DFT results

A15 V3Pb in Pm-3n was studied in LDA, where its electronic density of states near the Fermi level (within about 0.2 eV) equals 1.416 states/eV per atom.